| Compound | Space group | Case | Theory | Remark | Result |
|---|---|---|---|---|---|
| bare p(2x2) Si(100) slab with buckled Si–Si dimers | - | band of the antisymmetric deformation of CH3 bonded to N (4 modes per cell) at the reacting site after the step SiMe3(NMe2) → SiMe3* + NMe2*, simulation cell of 1.2 nm² | rev-vdW-DF2 | the product may have lower forms | harmonic vibrational frequency (intensity-weighted average) 1429 cm-1 |
| α-quartz silicon(IV) oxide | P3<sub>2</sub>21 | N<sub>O</sub>–H<sub>i</sub> pair, charge 0, C1 symmetry, local vibrational mode: the highest of 3, mainly a stretch of N-H | RPBE at r²SCAN's lattice | - | vibrational frequency in the harmonic approximation 3460 cm-1 |